Computed values

FeS$_2$Cl$_5$ (P1)
functional: DFT (r2SCAN)
energy of formation: -0.62 eV per atom

NaBa$_4$B$_3$N$_6$ (Im$\bar{3}$m)
functional: diffusion Monte Carlo on cohesion (with LDA's fixed nodes)
cohesive energy by diffusion Monte Carlo: 5.10 eV per atom

Zn$_2$TeS (I$\bar{4}$2d)
functional: DFT (r2SCAN)
density: 5.09 g/cm³
energy above competing phases: 39 meV/atom
cohesive energy: 2.78 eV/atom

ramsdellite MnO$_2$ (Pnma)
functional: DFT (r2SCAN)
density: 4.87 g/cm³
energy above competing phases: 10 meV/atom
cohesive energy: 4.97 eV/atom
measured: density 4.87 g/cm³ (ramsdellite, X-ray density); MnO2 (phase not stated): cohesive energy 4.5 eV per atom

Ba$_3$SiO$_5$ (I4/mcm)
functional: DFT (r2SCAN)
energy of formation: -3.16 eV per atom

FeTa2S6 (P1)
functional: r2SCAN+U
shear modulus: 17 GPa
Young's modulus: 42 GPa

Ga4SnSb2Te (I-42m)
functional: hybrid DFT (HSE06)
energy of formation: -0.23 eV per atom

Na$_2$PtTe$_2$ (Cmc2$_1$)
functional: r2SCAN+rVV10
mass that the first step takes up as O2: 5.4 %

SnVO$_4$ (Cmmm)
functional: spin-polarised G₀W₀@HSE06
margin from the conduction edge up to the lowest empty d level by G0W0 from HSE06: 0.00 eV

FeGaSi (Fddd)
functional: DFT (r2SCAN)
shear modulus: 63 GPa
Young's modulus: 164 GPa

Gd3RuO7 (Cmc21)
functional: DFT (r2SCAN)
density: 7.84 g/cm³
energy above competing phases: -9 meV/atom
cohesive energy: 6.44 eV/atom

Sc$_2$Au$_2$Sn (P4/mbm)
functional: DFT (r2SCAN)
computed band gap: 0.00 eV